Computed values

| Compound | Space group | Case | Method | Remark | Result |
|---|---|---|---|---|---|
| In3La(111) surface | Pm-3m | 8.1 Å film | DFT (PBEsol) | - | average distance from each atom to its closest neighbor 3.202 Å; height difference between the highest and lowest nuclei in the film 5.386 Å; shortest interatomic distance 3.121 Å |
| HZO(010) surface | Cmmm | 6.9 Å film | DFT (PBE) | - | average distance from each atom to its closest neighbor 2.005 Å; height difference between the highest and lowest nuclei in the film 6.367 Å; shortest interatomic distance 1.933 Å |
| Al2Ga2InAs5(010) surface | Cm | 4.1 Å film | DFT (PBE) | - | average distance from each atom to its closest neighbor 2.451 Å; height difference between the highest and lowest nuclei in the film 2.725 Å; shortest interatomic distance 2.421 Å |
| BaHfTe3 | Pnma | (100) surface, 4.0 Å film | DFT (PBEsol) | - | average distance from each atom to its closest neighbor 2.894 Å; height difference between the highest and lowest nuclei in the film 2.694 Å; shortest interatomic distance 2.723 Å |
| Ga5As4Sb(11-20) surface | R3m | 6.2 Å film | DFT (PBE) | - | average distance from each atom to its closest neighbor 2.500 Å; height difference between the highest and lowest nuclei in the film 5.000 Å; shortest interatomic distance 2.462 Å |
| Mn3VO8 | R-3m | two-dimensional (2D) nanosheet, 1 layer | PBE+D3(BJ) | - | average distance from each atom to its closest neighbor 1.922 Å; thickness excluding van der Waals radii 1.923 Å; a-axis lattice constant 5.773 Å |
| W3NbTe6S2 | - | two-dimensional (2D) nanosheet | r2SCAN meta-GGA | - | average distance from each atom to its closest neighbor 2.574 Å; thickness excluding van der Waals radii 3.910 Å; a-axis lattice constant 6.962 Å; cell length b 12.08 Å; mean nearest-neighbor distance dNN(W) 2.407 Å; mean nearest-neighbor distance dNN(Nb) 2.429 Å |
| NbGeSb(100) surface | P4/nmm | 5.5 Å film | DFT (PBEsol) | - | average distance from each atom to its closest neighbor 2.716 Å; height difference between the highest and lowest nuclei in the film 3.708 Å; shortest interatomic distance 2.622 Å |
| c-boron arsenide(110) surface | - | 5.1 Å film | DFT (PBE) | - | average distance from each atom to its closest neighbor 2.054 Å; height difference between the highest and lowest nuclei in the film 3.797 Å; shortest interatomic distance 2.042 Å |
| α-SnO | P4/nmm | sheet, 5 layers | PBE+D3(BJ) | - | average distance from each atom to its closest neighbor 2.236 Å; thickness excluding van der Waals radii 21.42 Å; mean interlayer spacing ⟨d⟩ 4.770 Å |
| rock-salt ScSb | Fm-3m | (110) surface, 10.2 Å film | DFT-LDA | - | average distance from each atom to its closest neighbor 2.830 Å; height difference between the highest and lowest nuclei in the film 8.543 Å; shortest interatomic distance 2.762 Å |
| 4H-cadmium(II) iodide | - | two-dimensional (2D) nanosheet, 2 layers | r2SCAN+D3(BJ) | - | average distance from each atom to its closest neighbor 3.002 Å; thickness excluding van der Waals radii 10.39 Å; mean interlayer spacing ⟨d⟩ 6.942 Å |
| γ-copper iodide(110) surface | - | 18.9 Å film | DFT (PBEsol) | - | average distance from each atom to its closest neighbor 2.560 Å; height difference between the highest and lowest nuclei in the film 17.22 Å; shortest interatomic distance 2.519 Å |
| L12 Fe3Pt | Pm-3m | (111) surface, 4.2 Å film | DFT (PBEsol) | - | average distance from each atom to its closest neighbor 2.560 Å; height difference between the highest and lowest nuclei in the film 2.110 Å; shortest interatomic distance 2.548 Å |
| TiHfSi4(010) surface | Amm2 | 3.6 Å film | DFT (PBE) | - | average distance from each atom to its closest neighbor 2.435 Å; height difference between the highest and lowest nuclei in the film 4.708 Å; shortest interatomic distance 2.345 Å |
| CoAg | R-3m | (11-20) surface, 9.5 Å film | DFT (PBE) | - | average distance from each atom to its closest neighbor 2.526 Å; height difference between the highest and lowest nuclei in the film 8.498 Å; shortest interatomic distance 2.286 Å |
| HfZrCN | R3m | (11-20) surface, 4.9 Å film | DFT (PBEsol) | - | average distance from each atom to its closest neighbor 2.185 Å; height difference between the highest and lowest nuclei in the film 3.296 Å; shortest interatomic distance 2.141 Å |
| zirconium dodecaboride(001) surface | Fm-3m | 7.4 Å film | DFT (PBEsol) | - | average distance from each atom to its closest neighbor 1.741 Å; height difference between the highest and lowest nuclei in the film 6.076 Å; shortest interatomic distance 1.645 Å |
| rock-salt cadmium(II) oxide(001) surface | - | 20.9 Å film | DFT-LDA | - | average distance from each atom to its closest neighbor 2.325 Å; height difference between the highest and lowest nuclei in the film 18.64 Å; shortest interatomic distance 2.317 Å |
| RbFeMo2O8 | P-3m1 | (10-10) surface, 4.9 Å film | DFT-LDA | - | average distance from each atom to its closest neighbor 1.780 Å; height difference between the highest and lowest nuclei in the film 3.142 Å; shortest interatomic distance 1.653 Å |
| FeCo | - | (11-20)-oriented film, about 9 Å thick | DFT (PBE) | doubtful: a missing or small moment may come from starting with too little spin, or none | average distance from each atom to its closest neighbor 2.354 Å; thickness excluding van der Waals radii 7.199 Å |
| indium bismuthide(100) surface | P4/nmm | 4.9 Å film | DFT (PBEsol) | - | average distance from each atom to its closest neighbor 3.159 Å; height difference between the highest and lowest nuclei in the film 2.640 Å; shortest interatomic distance 3.159 Å |
| MoTaN2(10-10) surface | P-3m1 | 7.4 Å film | DFT-LDA | - | average distance from each atom to its closest neighbor 2.110 Å; height difference between the highest and lowest nuclei in the film 6.179 Å; shortest interatomic distance 2.076 Å |
| BiLaO2I2 | P4mm | two-dimensional (2D) nanosheet, 1 layer | PBE+D3(BJ) | - | average distance from each atom to its closest neighbor 2.726 Å; thickness excluding van der Waals radii 6.194 Å; a-axis lattice constant 4.070 Å |
| corundum-type indium(III) oxide(0001) surface | R-3c | 7.4 Å film | r2SCAN meta-GGA | - | average distance from each atom to its closest neighbor 2.067 Å; height difference between the highest and lowest nuclei in the film 4.950 Å; shortest interatomic distance 1.990 Å |
| Pt3S3Te2Se | - | sheet | DFT (PBE) | - | average distance from each atom to its closest neighbor 2.508 Å; thickness excluding van der Waals radii 2.674 Å; a-axis lattice constant 6.501 Å; mean interatomic distance between selenium and its 3 nearest neighbouring atoms 2.490 Å; mean interatomic distance between tellurium and its 3 nearest neighbouring atoms 2.639 Å |
| nickel disilicide | - | (111)-oriented film, about 12 Å thick, with Ti for the outermost Si | DFT (PBEsol) | - | average distance from each atom to its closest neighbor 2.318 Å; thickness excluding van der Waals radii 11.14 Å; substituent–host NN distance in the slab 2.388 Å |
| In3GaAs4(11-20) surface | R3m | 6.5 Å film | DFT (PBE) | - | average distance from each atom to its closest neighbor 2.595 Å; height difference between the highest and lowest nuclei in the film 4.915 Å; shortest interatomic distance 2.456 Å |
| TaSiAs(100) surface | P4/nmm | 7.0 Å film | r2SCAN meta-GGA | - | average distance from each atom to its closest neighbor 2.560 Å; height difference between the highest and lowest nuclei in the film 5.221 Å; shortest interatomic distance 2.452 Å |
| InGa4As5 | Imm2 | (100) surface, 4.1 Å film | DFT (PBE) | - | average distance from each atom to its closest neighbor 2.462 Å; height difference between the highest and lowest nuclei in the film 2.808 Å; shortest interatomic distance 2.438 Å |
| Zn2Mg2S3Se(11-20) surface | P3m1 | 3.9 Å film | DFT (PBEsol) | - | average distance from each atom to its closest neighbor 2.316 Å; height difference between the highest and lowest nuclei in the film 2.362 Å; shortest interatomic distance 2.205 Å |
| ZrHfAs4(100) surface | Pmn2_1 | 5.5 Å film | DFT-LDA | - | average distance from each atom to its closest neighbor 2.660 Å; height difference between the highest and lowest nuclei in the film 4.155 Å; shortest interatomic distance 2.599 Å |